Computed values

## As2C2Hf3Nb [#156]
r2SCAN results
unscreened Drude plasma energy: 3.37 eV
minimum Drude plasma frequency over polarization directions: 2.73 eV
lowest-energy plasmon: 20.50 eV
opaque-surface solar absorptance α_sol: 49 %
fraction of daylight transmitted by a 10-nm-thick film: 31 %
width of the energy range where the principal components of Re ε differ in sign: 0.00 eV

## Ge2IrMg2 [#127]
r2SCAN results
unscreened Drude plasma energy: 3.81 eV
minimum Drude plasma frequency over polarization directions: 3.24 eV
lowest-energy plasmon: 1.09 eV
threshold photon energy ħω_ib for interband absorption: 0.78 eV
transparency window width above the plasmon energy: 0.00 eV
opaque-surface solar absorptance α_sol: 55 %

## B1 lanthanum monoselenide
r²SCAN+rVV10 results
unscreened Drude plasma energy: 5.51 eV
lowest-energy plasmon: 11.44 eV
plasmonic quality factor −ε_1/ε_2 at 633 nm: 0.51
opaque-surface solar absorptance α_sol: 43 %
fraction of daylight transmitted by a 10-nm-thick film: 69 %
mean imaginary part of the interband dielectric function from 800 to 2500 nm: 3.4

## RuZn2 [#141]
r2SCAN results
unscreened Drude plasma energy: 3.44 eV
minimum Drude plasma frequency over polarization directions: 2.02 eV
lowest-energy plasmon: 15.67 eV
opaque-surface solar absorptance α_sol: 48 %
fraction of daylight transmitted by a 10-nm-thick film: 27 %
width of the energy range where the principal components of Re ε differ in sign: 0.00 eV